Simulation summary

SmRu2Ge2 (I4/mmm), (001) surface, ending in half a plane of Sm over Ge; r²SCAN; mean in-plane tensile surface stress: 0.3 N/m
CaZn₃O₄ (Cm), Li substituting for Ca, Δμ at the growth limit of lowest defect ΔH_f; r2SCAN with HSE06 band edges; ΔE_f(q = +1) with the Fermi energy at the VBM: -0.11 eV; ΔE_f(q = 0) with the Fermi energy at the VBM: 0.32 eV; ΔE_f(q = -1) with the Fermi energy at the VBM: 1.56 eV
Zr2VTe6 (C2/m); r2SCAN+rVV10; monolayer thickness between outermost atomic centers: 3.62 Å; lattice strain on going from bulk to free-standing monolayer: -0.6 %; interlayer d-spacing of the bulk: 6.67 Å; shortest interatomic distance between layers: 3.83 Å
HoCd2 (P6/mmm), (10-11) surface, ending in Cd over Ho; r²SCAN; specific surface energy: 0.97 J m⁻²
WSe2 (C2/m); r2SCAN+rVV10; exfoliation energy per unit area: 20.7 meV/Å^2; E_exfoliation: 67 meV atom⁻¹; work function of the layer: 5.21 eV; monolayer thickness between outermost atomic centers: 3.75 Å; interlayer d-spacing of the bulk: 6.62 Å
Co₂₁Ga₀.₅Ti₁.₅B₆ (Fm-3m), randomly mixed alloy; r²SCAN; enthalpy of mixing: -0.4 meV atom⁻¹; interaction parameter Ω: -0.033 eV per shared site; net spin magnetic moment per atom: 0.90 Bohr magnetons per atom; theoretical density: 8.29 g/cm³; V/V_Vegard − 1: 0.0 %
LaAgIn5 (P4/mmm), (001) surface, ending in LaIn over 2 In and, on the other side, ending in 2 In over Ag; r²SCAN; mean surface energy γ: 0.76 J m⁻²; average of the principal surface stresses (mean of both faces, tension positive): 1.3 N/m
PdN₂Se(0 1 0) surface (Cmcm), top layer 2 N, then Se; r2SCAN+rVV10; cleavage energy E_cl: 7.4 meV/Å^2; mean in-plane tensile surface stress: 0.0 N/m
copper barium tin selenide(1 0 0) surface (Ama2), top layer a half layer of Ba, then Se, from the bulk band edges; HSE06; ionisation energy: 4.25 eV
gold(I) chloride (I4₁/amd), Se substituting for Cl, μ_i fixed by the host's decomposition phases; r2SCAN+rVV10 with HSE06 band edges; defect formation enthalpy with the Fermi energy at midgap: 0.91 eV
Ti₅Si₃C(0001) surface (P6₃/mcm), top layer Ti₂C, then Ti₃Si₃ and, on the other side, top layer Ti₃Si₃, then Ti₂C; r²SCAN; mean surface energy γ: 2.29 J m⁻²; average of the principal surface stresses (mean of both faces, tension positive): -0.1 N/m
AuAsS (Pca2₁), O substituting for S, Δμ at the growth limit of lowest defect ΔH_f; r2SCAN+rVV10 with HSE06 band edges; defect formation enthalpy with the Fermi energy at midgap: 1.23 eV